{"compound": "Li3SbS4", "space_group": "I-43m", "method": "HSE06", "energy of formation [eV per atom]": -0.79}
{"compound": "Lu2AsS", "space_group": "I41/amd", "method": "r2SCAN", "energy of formation [eV per atom]": -1.92}
{"compound": "Ti5SnC3S", "space_group": "R3m, no. 160", "method": "r2SCAN", "energy of formation [eV per atom]": -1.10}
{"compound": "CrMnPt2", "space_group": "I4/mmm, no. 139", "method": "PBE", "energy of formation [eV per atom]": -0.41}
{"compound": "VMnRhGa", "space_group": "I-4m2, no. 119", "method": "r2SCAN", "energy of formation [eV per atom]": -0.43}
{"compound": "SrZnGe", "space_group": "P6_3/mmc, no. 194", "method": "r2SCAN", "energy of formation [eV per atom]": -0.61}
{"compound": "Ag3Ni2F7", "space_group": "Imm2, no. 44", "method": "r2SCAN+U", "energy of formation [eV per atom]": -1.68}
{"compound": "silver(I) sulfide", "space_group": "P2_12_12_1, no. 19", "method": "r2SCANh", "energy of formation [eV per atom]": -0.13, "experimental value": "Ag2S (P21/c): formation enthalpy -32.6 kJ/mol"}
{"compound": "tripotassium tetrathiovanadate", "space_group": "I-43m, no. 217", "method": "PBE", "energy of formation [eV per atom]": -1.15}
{"compound": "tetragonal bismuthyl iodide", "method": "r2SCAN+rVV10", "energy of formation [eV per atom]": -1.09}
{"compound": "ZrPt2Zn", "space_group": "Fm-3m, no. 225", "method": "PBE", "energy of formation [eV per atom]": -0.83}
{"compound": "CsLuCdTe3", "space_group": "Cmcm", "method": "r2SCAN", "energy of formation [eV per atom]": -1.25}
{"compound": "CaB2C6", "space_group": "Cmmm, no. 65", "method": "r2SCAN", "energy of formation [eV per atom]": -0.22}
{"compound": "K4AsI", "space_group": "I41/amd", "method": "r2SCAN", "energy of formation [eV per atom]": -0.87}
{"compound": "MnPdHg8", "space_group": "Pm-3m, no. 221", "method": "r2SCAN", "energy of formation [eV per atom]": -0.05}
{"compound": "Pd5Cu10Sn3", "space_group": "P4mm, no. 99", "method": "r2SCAN", "energy of formation [eV per atom]": -0.16}